Calculated properties

Se1 Zr3 (P42/n, tetragonal), (001) surface, terminated by Zr (out of ZrSe), with Se (out of ZrSe) and Zr beneath | r2SCAN | γ_surf: 1.65 J m⁻²